At the SCAN level, a sheet of Bi2Te2Se (+1.6% biaxial strain in its plane) shows a hole conductivity effective mass (directional harmonic mean) of 0.542 m0.
At the PBE level, TlO4Cl in F-43m, no. 216 ((110)-plane biaxial strain: +2.25%) shows a wavenumber of the lowest-lying optical phonon at the Brillouin zone centre (negative if imaginary) of -72.62 cm-1, a mean electronic dielectric constant ε_∞ of 2.470 and a static refractive index n(0) averaged over directions of 1.571. As measured, unstrained TlO4Cl (Pnma) has a refractive index of 1.6427 (at 589 nm, least principal value).
At the PBEsol level, ordered CuMnAs0.5Sb0.5 in P4mm, no. 99 (under uniaxial strain of -1.2% in the [001] direction) (remark: not the ground state) shows a magnetic moment of 1.21 Bohr magnetons per atom.
At the PBE+D3(BJ) level, ordered Sn0.5Ge0.5Sb2Te4 in Cm, no. 8 ((100)-plane biaxial strain: -1%) shows a maximum first-shell Sn–neighbour separation r_max of 3.290 Å and an out-of-plane strain normal to (100) of 1.171 %.
At the PBE level, Co3Fe in Pm-3m shows a bulk modulus B of 202 GPa.
At the SCAN level, LiSbTe2 in Fd-3m, no. 227 shows an electron band mass of 0.21 m0.
According to PET-MAD-S 1.6 (machine-learned potential), IrPd2NiGe2 in P-4m2 (-0.8% uniaxial strain along [001]) has a strain energy of 0.647 meV per atom and a uniaxial normal stress (compression negative) of -1.892 GPa.
At the PBE level, ZnGeAs2 in Pna21, no. 33 shows a crystal density of 5.085 g/cm^3, a ⟨d_NN⟩ of 2.468 Å, a lattice constant a of 6.975 Å, a length of lattice vector b of 8.096 Å, a lattice parameter c of 6.658 Å and an average nearest-neighbor distance at the 4-coordinate As site of 2.481 Å. In experiments on ZnGeAs2 (chalcopyrite, I-42d), the density is 5.32 g/cm³.
According to PBE, Sn2PbBaO6 in I-42m, no. 121 ((001)-plane biaxial strain: +1.5%) has a strain energy of 4.306 meV per atom and a mean in-plane normal stress in the tension-positive convention of 3.365 GPa.
At the r2SCAN level, LaScO3 in P3m1 (remark: doubtful: the cell is unstable against strain in DFT) shows an elastic stiffness coefficient c11 of 195.4 GPa, an elastic stiffness coefficient c12 of 158.0 GPa, an elastic stiffness coefficient c13 of 79.85 GPa, an elastic stiffness coefficient c33 of 139.1 GPa and an elastic stiffness coefficient c44 of 64.45 GPa.
According to rev-vdW-DF2, TeBr2 in P42/mnm, no. 136 has an electron band mass of 0.35 m0.
At the PBEsol level, ordered Ga0.75Al0.25N in Amm2, no. 38 (under uniaxial strain of +1% in the [010] direction) shows an electron band mass of 0.19 m0.
At the PBEsol+D3 level, ordered Si0.25Ge0.75O2 in Immm, no. 71 ((001)-plane biaxial strain: -2%) shows an electron band mass of 0.31 m0.
According to PBE+D3(BJ), MoSeTe in P-3m1, no. 164 ((0001)-plane biaxial strain: +2%) has a strain energy of 9.443 meV per atom and a mean in-plane normal stress in the tension-positive convention of 3.450 GPa.
At the PBEsol level, InTi in Pm-3m, no. 221 (remark: without LO-TO splitting) shows a highest-frequency Γ mode without LO–TO splitting of 218 cm-1.
According to PBEsol, NbO2 in I41/a, no. 88 has a calculated lowest direct band-gap energy E_dir of 0.424 eV.
According to PET-OMat-S (machine-learned potential), PbZr in Pm-3m, no. 221 (constrained to the LiPb lattice) (remark: without LO-TO splitting) has a highest-frequency Γ mode without LO–TO splitting of 153 cm-1.
According to PBEsol, CaF2 in Fm-3m, no. 225 has a static ε_r of 7.8. As measured, CaF2 (Fm-3m) has a static permittivity of 6.8 (at 100 kHz).
According to PET-MAD-S 1.6 (machine-learned potential), WTaGe2Si2 in C2/m, no. 12 has a bulk modulus B of 166 GPa.
According to PET-OMat-S (machine-learned potential), Co3RuSi8 in Cmmm, no. 65 (remark: without LO-TO splitting) has a highest-frequency Γ mode without LO–TO splitting of 347 cm-1.
At the optB88-vdW level, TlAuAsCl in P3m1, no. 156 (at 2 GPa) (remark: doubtful) shows a ⟨v_F⟩ of 3.223 10⁵ m/s.
At the PBEsol level, SnGaMo3Zr3 in R3, no. 146 (at 3 GPa) shows a volume per atom of 17.6 Å3/atom.
At the CHGNet 0.3.0+D3(BJ) (machine-learned potential) level, alpha-quartz SiO2 in P3221 (+3% uniaxial strain along [1-100], other dimensions held) shows a strain energy of 2.530 meV per atom and a uniaxial normal stress (compression negative) of 2.124 GPa.
At the PBEsol level, RuFe7 in P-6m2, no. 187 shows an elastic stiffness coefficient c33 of 655.8 GPa, an elastic stiffness coefficient c44 of 184.9 GPa, a VRH Poisson's ratio of 0.246, a polycrystalline longitudinal elastic wave velocity v_l of 7.710 km s⁻¹, a transverse elastic wave velocity in the polycrystal of 4.472 km s⁻¹ and a Debye temperature from elastic constants of 678.9 K.